Computed values

## BaSn2Te3 (C2/c)
PET-OMat-S (machine-learned potential) results
compression modulus: 14 GPa

## Pd5Ge7 (I4mm)
PBEsol results
compression modulus: 126 GPa

## C1 Ge3 Si1 (Imm2)
PET-OMAD-S (machine-learned potential) results
compression modulus: 99 GPa

## Cd1 La2 Y1 (P4/mmm)
PET-OMAD-S (machine-learned potential) results
compression modulus: 39 GPa